{"compound": "LiPPb", "space_group": "P4/nmm", "method": "PET-OMAD-S+D3(BJ) (machine-learned potential)", "stiffness matrix element C44 [GPa]": 4.01, "Poisson's ratio νH in the Hill approximation": 0.376, "polycrystalline longitudinal sound velocity [km s⁻¹]": 3.220, "S-wave velocity of the polycrystalline material [km s⁻¹]": 1.436, "ΘD (elastic) [K]": 181.1}
{"compound": "Ag2Se", "space_group": "P-3m1", "method": "HSE03", "lowest q = 0 optical phonon frequency ν_opt (minus sign if imaginary) [cm^-1]": 40.09}
{"compound": "trigonal Bi2Ge2Te5", "method": "rVV10", "volume [Å^3/atom]": 32.7}
{"compound": "AlGaN2", "space_group": "P4/nmm", "system": "under 2 GPa", "method": "r2SCAN meta-GGA", "a [Å]": 2.914, "cell length c [Å]": 8.266, "D_calc [g/cc]": 5.902, "average distance from each atom to its closest neighbor [Å]": 2.021, "shortest bond length from N to its first coordination sphere [Å]": 1.989, "longest N–neighbour distance in the first coordination sphere [Å]": 2.150}
{"compound": "B6Hf2Y", "space_group": "P6/mmm", "method": "r2SCAN meta-GGA", "basal-plane ρe-ph at 300 K [micro-ohm cm]": 7.074, "c-axis resistivity due to electron-phonon scattering at 300 K [micro-ohm cm]": 8.409, "electron-phonon coupling strength λ": 0.227, "300 K electron mean free path [nm]": 21.06}
{"compound": "GePb4Sn3", "space_group": "P-43m", "method": "HSE06 hybrid DFT", "remark": "without LO-TO splitting", "highest-frequency Γ mode without LO–TO splitting [cm^-1]": 173}
{"compound": "PdNiGe", "space_group": "P4/nmm", "system": "+1.5% uniaxial strain along [110]", "method": "HSE06 hybrid DFT", "lowest q = 0 optical phonon frequency ν_opt (minus sign if imaginary) [cm^-1]": 101.4}
{"compound": "CdSnTe2", "space_group": "R-3m", "method": "HSE06 hybrid DFT", "volume [Å^3/atom]": 30.0}
{"compound": "MgLaCu2Zn2", "space_group": "P-3m1", "system": "on the lattice of MgLaAu2Zn2", "method": "HSE06 hybrid DFT", "lowest q = 0 optical phonon frequency ν_opt (minus sign if imaginary) [cm^-1]": 67.62}
{"compound": "Cd6Hg2Se5Te3", "space_group": "P3m1", "method": "Stillinger-Weber (force field)", "lowest q = 0 optical phonon frequency ν_opt (minus sign if imaginary) [cm^-1]": 20.03}
{"compound": "Hg3SeTe2", "space_group": "P-4m2", "method": "DFT (PBEsol)", "remark": "without LO-TO splitting", "highest-frequency Γ mode without LO–TO splitting [cm^-1]": 152}
{"compound": "Mo2TiS5Se", "space_group": "Cm", "system": "on the lattice of Hf2TiS5Se", "method": "HSE06 hybrid DFT", "calculated band gap [eV]": 0.00}